Simulation summary

At the HSE06-D3//r2SCAN+rVV10 level, TaF5 adsorbed on amorphous SiO2 with 4.1 OH per nm² (coverage 0.69 per nm², intact) (remark: the same calculation in r2SCAN+rVV10 missed its lab check; one small patch, and a learned potential made the glass; counts from the monomer, though the vapour can be largely dimers; the surface is metastable, as it has a lower form) shows an E_ads (negative for stable adsorption) of -1.34 eV.